DFT results

[LDA] Pt4AgPdPb2 (I4/mmm, no. 139) (remark: doubtful: it includes the strain energy of another functional's geometry): formation energy from the elements = -0.10 eV per atom
[MACE-MPA-0 (machine-learned potential)] LuHfNi2Ga4 (Amm2, no. 38): formation energy from the elements = -0.60 eV per atom